Re2GeSi (space group P-6m2) by r2SCAN meta-GGA => density 13.33 g/cm³, energy above competing phases 209 meV/atom, cohesive energy 5.81 eV/atom, states at Fermi level 0.29 per eV per atom